DFT results

| compound | space group | measured | functional | result |
|---|---|---|---|---|
| TaRuHfO7 | P2_1/c | - | r2SCAN+rVV10 | density 8.16 g/cm³; energy above competing phases 68 meV/atom; cohesive energy 6.73 eV/atom |
| ZnHfRuO6 | Pnc2 | - | r²SCAN | density 7.26 g/cm³; energy above competing phases 107 meV/atom; cohesive energy 5.40 eV/atom; states at Fermi level 0.27 per eV per atom |
| TmTe | Fm-3m | - | r²SCAN | density 8.87 g/cm³; energy above competing phases 46 meV/atom; states at Fermi level 0.54 per eV per atom |
| AlFeB4 | P6/mmm | - | r²SCAN | density 4.26 g/cm³; cohesive energy 5.57 eV/atom; states at Fermi level 0.132 per eV per atom |
| K2Ba4Hf4RuOsO18 | P2/m | - | r²SCAN | density 7.74 g/cm³; energy above competing phases -6 meV/atom; cohesive energy 6.29 eV/atom |
| AlMnSi2 | P2_1/m | - | r²SCAN | density 3.71 g/cm³; energy above competing phases 59 meV/atom; cohesive energy 4.22 eV/atom; states at Fermi level 0.24 per eV per atom |
| Ti2CuSbO6 | P-3 | - | r2SCAN+rVV10 | density 4.92 g/cm³; cohesive energy 5.78 eV/atom |
| AgAt | Fm-3m | - | r2SCAN+rVV10 | density 8.77 g/cm³; energy above competing phases 33 meV/atom |
| VFe2O5 | C2/c | - | r2SCAN+U | density 4.90 g/cm³; energy above competing phases 28 meV/atom |
| Pt2K4Rb5C4I5 | C2/m | - | r2SCAN+rVV10 | density 3.78 g/cm³; energy above competing phases 43 meV/atom; cohesive energy 3.79 eV/atom |
| SrAg3GaSe4 | P-42m | - | r²SCAN | density 6.20 g/cm³; energy above competing phases 52 meV/atom; cohesive energy 3.36 eV/atom; states at Fermi level 0.01 per eV per atom |
| BeCd4O5 | I4_1/amd | - | r²SCAN | density 7.30 g/cm³; energy above competing phases 209 meV/atom; cohesive energy 3.62 eV/atom |
| Rh6Zr3Sc4Y3B14 | P6/mmm | - | r²SCAN | density 6.54 g/cm³; energy above competing phases 66 meV/atom; cohesive energy 6.36 eV/atom; states at Fermi level 0.36 per eV per atom |
| VRuAl2O6 | P1 | - | r2SCAN+U | density 5.36 g/cm³; energy above competing phases 80 meV/atom |
| zinc-blende ScP | - | ScP (Fm-3m): density = 3.364 g/cm³ (X-ray), cohesive energy = 1062 kJ/mol (heats of formation) | r2SCAN+rVV10 | density 2.45 g/cm³; cohesive energy 5.01 eV/atom |
| Ba5GeN2 | P-62c | - | r²SCAN | density 4.87 g/cm³; energy above competing phases 28 meV/atom; cohesive energy 3.57 eV/atom; states at Fermi level 0.08 per eV per atom |